{"compound": "freestanding (100)-oriented film of rocksalt MgO (Fm-3m, 8 cation layers thick)", "system": "-2% in-plane biaxial strain, unpassivated", "method": "r2SCAN+rVV10", "remark": "not checked against measurements", "average surface M–O_5c bond length [Å]": 2.07, "average Bader charge of 5-fold coordinated surface O [e]": -1.67}